* gaseous Bi(SiH3)2, name: bis(silyl)bismuth: ωB97X-D3(BJ) Bi–Si distance (center to ligand) 2.599 angstrom, θ(Si–Bi–Si) 84 deg
* baddeleyite-type HfO2, O-site S (S_O), charge -1, spin 1/2, on the O site with 3 Hf at a mean 2.08 Å, about C1 symmetry, nucleus: Hf with 7 O at 2.05 to 2.24 Å, 3.49 Å from the atom with the most spin: PBEsol on HSE06 geometries (remark: hardly checked against measurements for such a metal; the orbital term is left out, and may be large; the isotropic part lacks core polarization) Hf-177 isotropic HFCC 4.44 MHz, ¹⁷⁷Hf anisotropic hyperfine parameter b (A∥ = a + 2b) -0.47 MHz
* the gas-phase dissociative ionization e⁻ + CoOF → CoF⁺ + O + 2 e⁻: ωB97M-V//ωB97X-D3(BJ) (remark: not checked against measurements; unsure, as CCSD(T) disagrees) thermochemical reaction threshold ΔE(0 K) 12.82 eV
* As + Ba system (two neutral atoms in free space), zero of energy at infinitely separated atoms, lowest electronic state obtained: scalar-relativistic LDA (remark: not checked against measurements) V(r = 1.3 Å) 65.81 eV, V(r = 1.4 Å) 44.00 eV, V(r = 1.5 Å) 29.03 eV, V(r = 1.6 Å) 18.82 eV, V(r = 1.8 Å) 7.133 eV, V(r = 2 Å) 1.451 eV
* the reaction H2* + Cl* → HCl* + H* on Si-terminated Mo3Si(110): rev-vdW-DF2 (remark: not checked against measurements) reaction energy with each species adsorbed separately 1.06 eV
* the second transition state in the aqueous cleavage of the B-N bond of B(OH)2-NHSiH3 (a cluster model of SiBN) by HF2⁻, 3 further explicit waters, etchant at 1 mol/L, associative path; at this point: 2 H transfers: ωB97M-V/SMD//B3LYP-D4 Wiberg bond index (WBI) for the B-N bond to the departing group 0.68, partial charge on the central B from IAO population analysis 0.92 e, intrinsic atomic orbital (IAO) charge of the departing nitrogen -0.94 e
* GaF3(01-12) with a single GaF3 unit added, reaction Ga* + F* + SiCl4(g) → GaCl* + SiFCl3(g) at the added Ga atom (originally bonded to 6 F), cell area 2.01 nm²: ωB97M-V//r2SCAN+rVV10 (remark: not checked against measurements) reaction energy of the ligand uptake step -0.88 eV
* gas-phase formation of CH3SiH(CH3)SiH3 and CH4 from SiH(CH3)3 and SiH4 by silylation: r2SCAN-D4//ωB97X-D3(BJ) (remark: not checked against measurements) ΔH_rxn at 298 K -1.1 kJ/mol
* antiparallel bilayer of Bi2Se3 on InSe in AbbA CbAcB stacking, stacking sequence read from the bottom up, capital letters denote anions, lattice-matched by strain: r2SCAN+rVV10 (remark: not checked against measurements) energy relative to AbbA BaCbA stacking -6.22 meV per unit cell, vertical distance between the nearest atomic planes of adjacent layers 2.964 angstrom, potential step (top vacuum minus bottom vacuum) -0.3 mV, interlayer shear phonon frequency with the layers treated as rigid 12.7 cm-1, out-of-plane rigid-layer mode frequency 20.1 cm-1, interlayer electron transfer (bottom to top) 0.86 ×10¹² cm⁻²
* the gas-phase dissociative electron attachment e⁻ + CCl2Br2 → CClBr2 + Cl⁻: r2SCAN-D4//ωB97X-D3(BJ) (remark: not checked against measurements) thermochemical reaction threshold ΔE(0 K) -0.85 eV
* additional ruthenium atom in the amorphous TiSi matrix, starting positions at the largest voids, after relaxation, mean over sites: PBEsol on r2SCAN geometries (remark: the same calculation in r2SCAN missed its lab check; a learned potential made the glass; a lower path may be missing; single hops understate the barrier to diffusion) min E_m (single hop) 1.58 eV, formation energy of the saddle-point configuration of the lowest-barrier hop, with μ_Ru = E(bulk Ru) 0.61 eV
* Cu (Fm-3m, #225), substitutional F-F pair on Cu sites, 108-site supercell, 2.45 Å apart, on lattice sites 2.53 Å apart, sharing no host neighbours: PBEsol on rescaled r2SCAN geometries (remark: the same calculation in r2SCAN missed its lab check on indium's pairs in Cu and Ag) binding energy of the complex (positive if association is favoured) 0.530 eV
* gas-phase dissociative ionization e⁻ + InMe2(CH2tBu) → InMe(CH2tBu)⁺ + CH3 + 2 e⁻: r2SCAN-D4//ωB97X-D3(BJ) (remark: not checked against measurements) thermochemical reaction threshold ΔE(0 K) 7.99 eV
* an extra Rh atom in hydrogenated amorphous silicon carbonitride (SiCN:H) with 39% H, mean over cells' lowest sites: PBEsol on r2SCAN geometries (remark: not checked against measurements; the glass is a bond-switching model) E(−/+) - E_VBM 1.66 eV
* monoclinic (P21/c) ZrO2 with Y on 6.25% of the cation sites, Gd on 6.25% of the cation sites and compensating vacancies on 3.12% of the O sites, stress-free, one quasi-random Zr28Y2Gd2O62 cell: DFT (PBEsol) tr(ε^S)/3 (static, relative) 20.4, minimum principal value of the static relative permittivity tensor at fixed strain 17.5, intermediate principal component of the static permittivity tensor (clamped) 20.9, largest principal static dielectric constant at fixed strain 22.7
* the gas-phase reaction WMe6 + NH3 → WMe5(NH2) + CH4: transition-state theory on CCSD(T)//PBE0-D3(BJ) (remark: not checked against measurements; the barrier from the reactants' complex may be much higher) base-10 logarithm of the per-molecule reaction rate in s⁻¹ at 200 °C and p(co-reactant) = 100 Pa -5.4, base-10 logarithm of the per-molecule reaction rate in s⁻¹ at 300 °C and p(co-reactant) = 100 Pa -4.1, base-10 logarithm of the per-molecule reaction rate in s⁻¹ at 400 °C and p(co-reactant) = 100 Pa -3.2